DFT results

- gamma TiAl, Fe_Al center, Fe doping level: 25%: r²SCAN+rVV10 (remark: doubtful: the cells may be in different spin or electronic states, so their differences needn't come from the stated change) average DOS within approximately ±0.4 eV of the Fermi level 0.703 states/eV per atom
- orthorhombic VAl2Fe [Fmmm]: PBEsol+SOC average DOS within approximately ±0.4 eV of the Fermi level 0.836 states/eV per atom, largest atomic spin magnetic moment 1.947 μ_B, largest single-atom μ_orb (magnitude) 0.066 μ_B
- monoclinic Ti5Co2 [C2/c], Co_i^{0} center, 28-atom host supercell: BEEF-vdW (remark: doubtful: the average over energy may be far from the value at the Fermi level itself, and can even change the other way) average DOS within approximately ±0.4 eV of the Fermi level 1.082 states/eV per atom
- tetragonal Ba2S [P4/nmm], V_Ba^{0} center (5-fold site), 24-atom host supercell: HISS average DOS within approximately ±0.4 eV of the Fermi level 0.498 states/eV per atom
- orthorhombic Cu2GeS2Se [Imm2], Mg_Cu center, site fraction 1/10: r²SCAN average DOS within approximately ±0.4 eV of the Fermi level 0.107 states/eV per atom
- monoclinic CoPtIr2Ge2Si6 [Pm]: PBEsol average DOS within approximately ±0.4 eV of the Fermi level 0.292 states/eV per atom, formation energy referenced to the R3m phases of CoIrGeSi3 and PtIrGeSi3 7.758 meV/atom
- WIr7 [Fm-3m], neutral Ir vacancy (next to 12 Ir), 32-atom cell: OFR2 average DOS within approximately ±0.4 eV of the Fermi level 0.780 states/eV per atom
- rhombohedral Ca2Pt3Cu [R-3m], Co_Cu center, site fraction 1/4: optB86b-vdW average DOS within approximately ±0.4 eV of the Fermi level 0.575 states/eV per atom, spin polarisation of the electronic states near the Fermi level -12.87 %, total spin magnetic moment of the cell 2.174 μ_B, largest atomic spin magnetic moment 1.542 μ_B